1. β-Si3N4(0001) with 6.0 F and 6.0 NH per nm², etch step (*N)2SiF2 + CHF3(g) → (*N)SiF3 + *N(CHF2) (CHF3 breaking the Si-N back bond; once the site has reacted with 1 HF; the site also has a dative bond to *NH2), 1.50 nm² cell: r2SCAN+rVV10 (remark: this method missed its lab check on barriers) activation barrier (from the adsorbed state) 2.65 eV, transition-state energy (relative to the separated reactants) 2.33 eV, reverse barrier 2.18 eV, overall barrier (largest rise from any state to a later one) 2.65 eV
2. monolayer MoS2, with one top S in 16 missing, reaction TiCl4 → TiCl3* + Cl* (dissociative adsorption), 1.40 nm² cell: r2SCAN+rVV10 (remark: this method missed its lab check on barriers; a spin crossing wasn't calculated; the saddle may be that of another motion) activation barrier (from the adsorbed state) 0.85 eV, transition-state energy (relative to the separated reactants) 0.37 eV, overall barrier (largest rise from any state to a later one) 0.85 eV
3. amorphous SiO2 with 4.1 OH groups per square nanometer, reaction O-H* + O-Sb(NMe2)2* → (O)2Sb(NMe2)* + HNMe2 (later ligand exchange; following O-H* + Sb(NMe2)3 → O-Sb(NMe2)2* + HNMe2; the grafted Sb is bonded to one O of the surface), 1.45 nm² cell: RPBE//r2SCAN+rVV10 (remark: r2SCAN+rVV10 missed its lab check on barriers; may be largely strain; one patch of a glass that a learned potential made) activation barrier 0.38 eV, reverse barrier (from the adsorbed products) 0.00 eV, overall barrier (largest rise from any state to a later one, desorption included) 0.38 eV
4. clean AlAs(110), reaction SbH3(g) → SbH2* + H* (dissociative adsorption; SbH2 goes to the Al atom and H to the As atom) at two bonded surface atoms (bare Al and bare As), 1.36 nm² cell: r2SCAN+rVV10 (remark: this method missed its lab check on barriers) activation barrier (from the adsorbed state) 0.90 eV, transition-state energy (relative to the separated reactants) 0.12 eV, reverse barrier 0.49 eV
5. clean buckled-dimer Ge(100)-p(2×2), reaction ZnEt* → Zn* + Et* (further dissociation; following ZnEt2 → ZnEt* + Et*; the grafted Zn is bonded to one Ge of the surface), 1.28 nm² cell: r2SCAN+rVV10 (remark: not checked against measurements) activation barrier 0.41 eV, reverse barrier 0.87 eV
6. dimerized silicon (100)-(2×1) whose dimers each carry one hydrogen atom and one NH2 group, the latter always on the same side of the row, reaction N-H* + Sn(NMe2)4 → N-Sn(NMe2)3* + HNMe2 (first ligand exchange), 1.18 nm² cell: HSE06-D3(BJ)//r2SCAN+rVV10 with a ωB97M-V cluster correction (remark: r2SCAN+rVV10 missed its lab check on barriers) activation barrier (from the adsorbed state) 0.68 eV, transition-state energy (relative to the separated reactants) -0.24 eV, reverse barrier (from the adsorbed products) 0.61 eV, overall barrier (largest rise from any state to a later one, desorption included) 0.68 eV
7. clean (001)-oriented slab of monoclinic HfO2, etch step SF4(g) → F (on 1 Hf) + F (on 2 Hf) + SF2 (on 1 O), with the surface's Hf-O parted (SF4 breaking its S-F bond), 1.06 nm² cell: r2SCAN+rVV10 (remark: not checked against measurements; no saddle was found; the surface is metastable, as it has a lower form) activation barrier (from the start of the path) 0.00 eV
8. amorphous La2Si2O7, reaction La-O + H2S → La-SH + H-O of one molecule with one La-O bond, at one 2.41 Å bond picked for a low transition state, with the attacked La bonded to 7 O, and the leaving O to 1 Si and 2 La at angles of 97° and 121° to the bond: PBE0-D3(BJ) on r2SCAN+rVV10 geometries (remark: barely checked against measurements; a learned potential made the glass; other bonds change too; probably about 0.2 eV too low, to judge by coupled cluster on molecules; the search is unsure in glasses with a metal; includes the molecule's move from another atom, where it may react more easily; the attacked bond doesn't fully break) activation barrier (from the molecule's lowest state beside the bond) 0.14 eV
9. borophosphosilicate glass (BPSG) with 3 B and 2 P atoms per 14 Si atoms (Si28B6P4O75 cell), reaction Si-O + H2S → Si-SH + H-O of one molecule with one Si-O bond, at one 1.66 Å bond picked for a low transition state, with the attacked Si bonded to 4 O, and the leaving O to 1 P and 1 Si at an angle of 123° to the bond: PBE0-D3(BJ) on r2SCAN+rVV10 geometries (remark: barely checked against measurements; the glass is a bond-switching model; other bonds change too; probably about 0.2 eV too low, to judge by coupled cluster on molecules) activation barrier (from the molecule's lowest state beside the bond) 1.25 eV
10. bare monoclinic ZrO2(001), etch step CH3Cl(g) → CH3 (on 1 O) + Cl (on 2 Zr) (CH3Cl breaking its C-Cl bond), 1.07 nm² cell: rev-vdW-DF2//r2SCAN+rVV10 (remark: not checked against measurements; the surface is metastable, as it has a lower form) activation barrier (from the adsorbed state) 1.67 eV, transition-state energy (relative to the separated reactants) 0.94 eV, reverse barrier 2.67 eV
11. hydroxylated α-Al2O3(0001), with 15.3 bridging OH per nm², reaction O-H* + SiI4 → O-SiI3* + HI (first ligand exchange), 1.37 nm² cell: RPBE//r2SCAN+rVV10 (remark: r2SCAN+rVV10 missed its lab check on barriers) activation barrier (from the adsorbed state) 1.65 eV, transition-state energy (relative to the separated reactants) 1.91 eV, reverse barrier (from an intermediate) 2.06 eV, overall barrier (largest rise from any state to a later one, desorption included) 1.91 eV
12. otherwise clean InAs(110), reaction AsH3(g) + Cl* → AsH2* + HCl(g) (exchange with a surface group; the molecule's H atom bonds to the surface group's Cl atom, and the rest of the molecule stays on the surface) at a surface In atom, a neighbouring As bears H, 1.57 nm² cell: r2SCAN+rVV10 (remark: not checked against measurements; no saddle was found) activation barrier (from the adsorbed state) 1.39 eV
13. bare W(110) surface, reaction Cl* + AlMe2* → AlMe2Cl (ligand's removal by a reducing agent's fragment; following AlMe2Cl → AlMe2* + Cl*; the grafted Al is bonded to four W of the surface), 1.13 nm² cell: rev-vdW-DF2//r2SCAN+rVV10 (remark: not checked against measurements; the starting surface has a lower form) activation barrier 0.38 eV, overall barrier (largest rise from any state to a later one, desorption included) 2.40 eV
14. otherwise bare Si(001)-(2×1), reaction F* + H* → HF(g) (recombinative desorption) at facing atoms of two dimer rows (Si-F and Ge-H), 2.36 nm² cell: r2SCAN+rVV10 (remark: this method missed its lab check on barriers; a bare dimer is flat rather than buckled in some state; a spin crossing wasn't calculated; a state with two lone dangling bonds may have a lower, spin-polarized form) activation barrier 2.99 eV, reverse barrier (from the adsorbed products) 0.44 eV
15. α-AlF3(01-12) with an added AlF3 monomer, ligand transfer F* + TiCl4 → Cl* + TiFCl3, which hands Cl to the added Al atom (originally bonded to 5 F; already with 1 Cl in place of as many F), 1.92 nm² cell: rev-vdW-DF2//r2SCAN+rVV10 (remark: r2SCAN+rVV10 missed its lab check on barriers; a higher saddle may lie on the way; a lower path may exist; the barrier may be largely the molecule's release from another site) activation barrier (from the adsorbed state) 1.48 eV, transition-state energy (relative to the separated reactants) 0.22 eV, reverse barrier (from the adsorbed products) 1.44 eV, overall barrier (largest rise from any state to a later one, desorption included) 1.56 eV
16. amorphous Ta2O5 with 4.7 OH groups per square nanometer, reaction O-Ti(OiPr)3* + H2O → O-Ti(OH)(OiPr)2* + iPrOH (co-reactant's ligand exchange; following O-H* + Ti(OiPr)4 → O-Ti(OiPr)3* + iPrOH; the grafted Ti is bonded to two O and one OH of the surface), 1.27 nm² cell: RPBE//r2SCAN+rVV10 (remark: r2SCAN+rVV10 missed its lab check on barriers; one patch of a glass that a learned potential made; the barrier may be largely the molecule's release from another site) activation barrier (from the adsorbed state) 0.40 eV, transition-state energy (relative to the separated reactants) 0.21 eV, reverse barrier (from the adsorbed products) 0.05 eV
17. hydroxylated anatase TiO2(001) (4.7 terminal OH nm⁻²), reaction O-H* + ZrCp(NMe2)3 → O-Zr(C5H5)(NMe2)2* + HNMe2 (first ligand exchange), 1.28 nm² cell: r2SCAN+rVV10 (remark: this method missed its lab check on barriers; no saddle was found; the barrier from the intact adsorbed state is unknown) activation barrier (from the start of the path) 0.00 eV, overall barrier (largest rise from any state to a later one, desorption included) 0.31 eV
18. H-saturated 4H-SiC(0001) surface, one H per top Si, reaction Si-H* + ZnEt2 → Si-ZnEt* + C2H6 (ligand exchange on a hydrogen-ended surface), 0.98 nm² cell: HSE06-D3(BJ)//r2SCAN+rVV10 (remark: not checked against measurements; on the hexagonally stacked one of this polytype's two terraces) activation barrier (from the adsorbed state) 1.75 eV, transition-state energy (relative to the separated reactants) 1.20 eV, reverse barrier (from the adsorbed products) 2.46 eV, overall barrier (largest rise from any state to a later one, desorption included) 1.75 eV
19. LiF(100) surface, ligand transfer F* + SiBr(CH3)3 → Br* + SiF(CH3)3, which hands Br to a top Li atom (originally bonded to 5 F), 1.18 nm² cell: ωB97M-V//r2SCAN+rVV10 (remark: r2SCAN+rVV10 missed its lab check on barriers) activation barrier (from the adsorbed state) 1.31 eV, transition-state energy (relative to the separated reactants) 0.99 eV, reverse barrier (from the adsorbed products) 0.74 eV
20. hydroxylated ZnO(10-10) (wurtzite) with 3.0 terminal OH, 3.0 bridging OH and 3.0 H2O per square nanometre, reaction O-H* + AlCl3 → O-AlCl2* + HCl (first ligand exchange), 1.34 nm² cell: r2SCAN+rVV10 (remark: this method missed its lab check on barriers; other bonds change too) activation barrier (from an intermediate) 0.83 eV, transition-state energy (relative to the separated reactants) -2.07 eV, reverse barrier (from an intermediate) 0.88 eV, overall barrier (largest rise from any state to a later one, desorption included) 1.14 eV
21. hydroxylated bixbyite In2O3(111), with 3.4 bridging OH per nm², reaction O-H* + O-GaEt2* → (O)2GaEt* + C2H6 (later ligand exchange; following O-H* + GaEt3 → O-GaEt2* + C2H6; the grafted Ga is bonded to one O and one OH of the surface), 1.78 nm² cell: HSE06-D3(BJ)//r2SCAN+rVV10 (remark: r2SCAN+rVV10 missed its lab check on barriers; a lower path may exist) activation barrier 1.86 eV, reverse barrier (from the adsorbed products) 1.30 eV
22. pristine InP(110) surface, etch step SF4(g) → 2 F (each on 1 In) + SF2 (on 1 P) (SF4 breaking its S-F bond), 1.47 nm² cell: RPBE//r2SCAN+rVV10 (remark: not checked against measurements; the saddle may be that of another motion) activation barrier (from the start of the path) 0.25 eV, transition-state energy (relative to the separated reactants) 0.16 eV, reverse barrier 0.98 eV
23. otherwise adsorbate-free InN(11-20) surface, reaction Cl* + H* → HCl(g) (recombinative desorption) at two bonded surface atoms (In-Cl and N-H), 1.40 nm² cell: RPBE//r2SCAN+rVV10 (remark: r2SCAN+rVV10 missed its lab check on barriers; no saddle was found) activation barrier 2.07 eV
24. SnO2 with an amorphous structure, reaction Sn-O + CH3OH → Sn-OCH3 + H-O of one molecule with one Sn-O bond, at the bond with the lowest transition state found: r2SCAN on r2SCAN+rVV10 geometries (remark: barely checked against measurements; a learned potential made the glass; probably about 0.2 eV too low, to judge by coupled cluster on molecules; the search is unsure in glasses with a metal; the molecule may have easier ways to react; the attacked bond doesn't fully break; includes the molecule's move from another atom, where it may react more easily) activation barrier (from the molecule's lowest state beside the bond) 0.66 eV